the relaxation of a second structure type (r²SCAN) predicts that LiScSb (space group P4/nmm) has a theoretical Kohn–Sham gap change on transformation to the half-Heusler phase of 0.00 eV and a volumetric change ΔV/V on adopting the C1_b (half-Heusler) structure of 16.6 %.
r²SCAN gives Ag3 Rb1 Te2 (space group C2/m) a net magnetization of 0.00 μB/atom.